compound; symmetry; system; functional; result
monoclinic In₂TeSe₂; Cc; -; r²SCAN+rVV10; "DOS effective mass of electrons m_de 0.14 m_e; m*_e along the lightest axis 0.14 m_e; electron effective mass in the heaviest direction 0.17 m_e; interband spacing to the next-higher band at the electron band edge 0.47 eV; m*_DOS,h 1.15 m_e; minimum eigenvalue of the hole effective-mass tensor 0.52 m_e"
trigonal AlSiS₃; P3̄1m; temperature: 300; r²SCAN+D4; "highest directional κ_L at room temperature (r2SCAN+vdW) 18.8 W/(m·K); lattice thermal conductivity anisotropy κ_max/κ_min at room temperature (dispersion-corrected r2SCAN) 11.5; directionally averaged lattice thermal conductivity κ_l at room temperature for a monoisotopic composition (Peierls–Boltzmann equation, r2SCAN) 13.19 W/(m·K); mean phonon Γ/ω (r2SCAN+vdW, 300 K) 1.2 %; four-phonon scattering fraction for heat-carrying modes at room temperature from the Boltzmann transport equation with r2SCAN 4 %; MFP below which phonons contribute 50% of κ_lat at room temperature (r²SCAN, BTE) 60.1 nm"
orthorhombic Ga₃Mg₂Li; Cmmm; -; r²SCAN, from the optical spectrum; conduction-electron plasma energy 8.92 eV
tetragonal Al₂Zn₂Th; I4/mmm; -; DFT-r2SCAN; volume 19 Å³/atom
orthorhombic AlMgSi; Pnma; -; DFT-PBEsol; volume 18 Å³/atom
KCu2Se2; C2/m; -; r²SCAN+rVV10; magnetic moment per atom 0.0 μB per atom
orthorhombic AuAgRa₂; Amm2; -; anisotropic Eliashberg theory in PBEsol; T_c (aniso. Eliashberg) 0.0 K
SrRu2P2; I4/mmm; -; r²SCAN+rVV10; formation energy from the elements -1.0 eV atom⁻¹
LuTeI; Pmmn; -; r²SCAN+rVV10; magnetic moment per atom 0.0 μB per atom
hexagonal PtBaSb; P6̄m2; -; r²SCAN+rVV10; volume 29 Å³/atom
orthorhombic In₂SeS; Pmma; -; DFT-HSE06; calculated direct band gap 1.80 eV
rhombohedral GaRaH₃; R3m; -; DFT-r2SCAN; formation energy from the elements -0.2 eV atom⁻¹
tetragonal Y₄Ge₂Sb; I4̄2d; -; DFT-r2SCAN; v_F 1.92 10⁵ m/s
cubic Cu₃Ca₄H₁₂; Im3̄m; -; DFT-PBEsol; "density ρ 3.41 g/cm^3; total density of states (TDOS) at E_F 0.14 per eV per atom"
trigonal Al₂Zn; P3̄m1; -; isotropic Eliashberg theory in PBEsol; isotropic Eliashberg T_c 1.0 K
C2HN3; Cc; -; DFT-r2SCAN; "maximum thickness-extensional electromechanical coupling k_t² 6.0 %; d_33,max 3.0 pC/N; maximum longitudinal piezoelectric stress coefficient 1.56 C m⁻²; maximum longitudinal piezoelectric voltage coefficient 44.4 mV m/N; hydrostatic piezoelectric strain constant 1.9 pC/N; maximum shear piezoelectric coefficient 5.1 pC/N"
tetragonal GeSiO₄; I4̄; -; DFT-PBEsol; volume 15 Å³/atom
trigonal AgLaO₂; P3m1; -; DFT-r2SCAN; formation energy from the elements -2.2 eV atom⁻¹
orthorhombic BiPd₅CsS₂; Amm2; -; r²SCAN+rVV10, from the Fermi surface; mean plasma energy ħω_p 3.56 eV
Re2C; P63/mmc; -; r²SCAN+rVV10; "density ρ 18.59 g/cm^3; decomposition energy ΔE_d (compound minus competing phases) -37 meV per atom; cohesive energy (E_coh) 8.01 eV atom⁻¹; total density of states (TDOS) at E_F 0.24 per eV per atom"
AgC4N3; P-1; -; DFT-HSE06; calculated direct band gap 3.97 eV
tetragonal Bi₃Mg₄Cs; P4/mmm; -; DFT-PBE; magnetic moment per atom 0.0 μB per atom
orthorhombic ZnIr₃Ta₃Sb₂; Imm2; -; DFT-r2SCAN; electronic dielectric permittivity ε_el (r2SCAN meta-GGA) 17.32
MnThSe3; Cmcm; -; DFT-r2SCAN; "hole effective mass in the heaviest direction 1.48 m_e; energy separation to the next band at the valence band maximum 0.57 eV; smallest vertical gap to the next band up among states near the conduction band edge 0.41 eV; minimum VB1–VB2 splitting over states near the VBM 0.41 eV"
monoclinic Ga₂CuSi₂As₅; C2; -; DFT-HSE06; "calculated direct band gap 1.16 eV; density ρ 4.89 g/cm^3; decomposition energy ΔE_d (compound minus competing phases) 17 meV per atom"
LiSr2PdH5; Pmmm; -; DFT-r2SCAN; "density ρ 4.33 g/cm^3; decomposition energy ΔE_d (compound minus competing phases) 37 meV per atom; cohesive energy (E_coh) 2.90 eV atom⁻¹; total density of states (TDOS) at E_F 0.21 per eV per atom"
tetragonal Al₃Os₂Fe₄Ta₃; I4/mmm; -; DFT-r2SCAN; volume 13 Å³/atom
orthorhombic TcNb₃Cs₂O₁₂; Pmn2₁; -; DFT-r2SCAN; "density ρ 4.83 g/cm^3; decomposition energy ΔE_d (compound minus competing phases) 37 meV per atom; cohesive energy (E_coh) 5.88 eV atom⁻¹"
trigonal GaCdLiF₆; P3̄1c; -; DFT-PBE; volume 12 Å³/atom
InSb(P2O7)2; Pna21; -; DFT-r2SCAN; high-frequency dielectric constant 2.78
hexagonal Rh₃Zr₇; P6₃mc; -; DFT-r2SCAN; formation energy from the elements -0.5 eV atom⁻¹
rhombohedral Tl₃CsI₄; R3̄m; -; DFT-r2SCAN; volume 47 Å³/atom